PBEsol predicts that a (100)-oriented orthorhombic Al2Ba3Sn2 surface (Immm) (4.6 Å thick layer) has a DOS near E_F (about ±0.2 eV) of 1.180 states/eV per atom.